According to harmonic transition-state theory on rev-vdW-DF2, the reaction MoH* + H* → Mo* + H2* on Si-terminated hexagonal MoSi2(10-11) (remark: this method missed its lab check on barriers; probably too high; only an estimate, as no saddle converged) has a 200 °C forward rate constant per site at unit coverages, log10(k/s⁻¹) of 7.6, a 300 °C forward rate constant per site at unit coverages, log10(k/s⁻¹) of 9.2, a 400 °C forward rate constant per site at unit coverages, log10(k/s⁻¹) of 10.3 and a log10 k$_b$ (s⁻¹ per site, unit coverages) at 300 °C of 10.9.